formula & system & functional & remark & lower bound of the base-10 logarithm of the relative uptake rate on hydrogen-terminated SiGe versus HfO$_2$ at 150 °C & lower bound of the base-10 logarithm of the relative uptake rate on hydrogen-terminated SiGe versus HfO$_2$ at 250 °C & lower bound of the base-10 logarithm of the relative uptake rate on hydrogen-terminated SiGe versus HfO$_2$ at 350 °C & log10 uptake rate ratio (H-terminated SiGe over HfO$_2$, 150 °C, upper bound) & log10 uptake rate ratio (H-terminated SiGe over HfO$_2$, 250 °C, upper bound) & log10 uptake rate ratio (H-terminated SiGe over HfO$_2$, 350 °C, upper bound) \\
\hline
Si0.5Ge0.5(100)-(2×1), with one H on each dimer atom versus amorphous HfO2 with 6.7 OH per nm² & initial uptake of tetrakis(dimethylamido)hafnium after the inhibitor butanethiol (100 Pa; a full layer wherever it stays), precursor pressure of 10 Pa & transition-state theory on optB88-vdW//r2SCAN+rVV10 (no better than guessing on published processes) & r2SCAN+rVV10 missed its lab check on sticking probabilities; first steps on ideal surfaces, not a film's selectivity; one patch of a glass that a learned potential made; the limits are for a further step that takes 1 s or no time; this approach missed its lab check on selectivity; uptake on H-terminated SiGe may be too low; uptake on HfO2 may be too low & -0.7 & -1.8 & -2.5 & 2.6 & 3.1 & 3.4 \\